DFT results

LaAu<sub>2</sub>ZnAl in I-4m2, #119 by r2SCAN+SOC => mean atomic volume 21 Å³ per atom
VIrSb in F-43m, at 2.5 GPa by r2SCAN+rVV10 => mean atomic volume 18 Å³ per atom